Within HSE06, a Pt atom occupying a Sn lattice site (Pt_Sn) in L12 Pd3Sn (1 in 8) is found to have a calculated gap between filled and empty levels of 0.000 eV.
A (001)-oriented surface of In-Sn compound InSn2 (I4/mmm, No. 139) (22.1 Å film) was studied in r2SCAN, where its calculated band gap equals 0.00 eV.
Within HISS+SOC, a rock-salt SrPo(001) slab (13.5 Å film) is found to have an electron affinity of 2.35 eV.
Within r2SCAN, a (11-20)-oriented surface of magnesium cadmium tin selenide MgCd2Sn2Se5 (R3m, No. 160) (8.1 Å film) is found to have an ionization energy of 5.05 eV.